Compound  Symmetry  System  Functional  Remark  ΔE vs. the FM-initialized calculation [meV per Co atom]
CoO₆WY₂  R3̄, rhombohedral  ferromagnetic (101̄1) sheets with alternating magnetization  GGA-PBEsol  doubtful: the cells may differ in a second way, such as a distortion that only some of them made, so their differences needn't come from the stated change  -64.79